Calculated properties

- a-SiO2 with an OH site density of 4.1 sites/nm², reaction Ru(acac)2(CO)2 → Ru(acac)2(CO)* + CO (Ru(acac)2(CO)2 = bis(acetylacetonato)dicarbonylruthenium) at a full inhibitor layer of acetic acid (bound by AcOH + OH* → C2H3O2* + H2O; 3.4 per nm²), A = 1.45 nm² per cell: r²SCAN+rVV10 (remark: not checked against measurements; an unconfirmed saddle; crowded by its periodic images; one patch of a glass that a learned potential made; the slab has a lower form) activation barrier (from the adsorbed state) 2.26 eV